DFT results

4H-SiC in P63mc, O on C's site next to a vacancy of Si, 4H polytype, charge +1, spin 3/2, on the hexagonal site of C and the quasi-cubic site of Si, about Cs symmetry; PBEsol on HSE06 geometries (remark: a state with opposed spins is lower; not HSE06's ground state); net spin on all the C atoms 2.72 electrons; net spin on all the O atoms 0.02 electrons; net spin on all the Si atoms 0.26 electrons